CaIn₂Te₃S (space group C2) by PET-MAD-S 1.6+D3(BJ) (machine-learned potential) => average volume per atom 31.1 A^3/atom
V3Se (space group Pm-3n) by r2SCAN => average volume per atom 13.0 A^3/atom